| Compound | Space group | System | Functional | Volume [Å³ per atom] |
|---|---|---|---|---|
| rhombohedral ordered Hf<sub>0.75</sub>Ti<sub>0.25</sub>N | R-3m | (10-10)-plane biaxial strain: +2.4% | DFT-PBE | 11.5 |